{"compound": "4H-CSi", "system": "Ge substitutional on Si adjacent to a vacancy on the C sublattice, 4H polytype, charge -1, spin 1/2, on the hexagonal site of C and the hexagonal site of Si, about C1 symmetry, nucleus: C with 4 Si at 1.88 to 1.91 Å, 1.91 Å from the atom with the most spin", "method": "hybrid DFT (HSE06)", "isotropic ¹³C hyperfine coupling constant [MHz]": 47.1, "anisotropic ¹³C HFC A_aniso (A∥ = A_iso + 2A_aniso) [MHz]": 4.79, "Voronoi spin population of the atom [electrons]": 0.060, "atomic s spin population ρs (PAW sphere) [electrons]": 0.007, "net p-electron spin within the atom's projector augmented-wave sphere [electrons]": 0.024}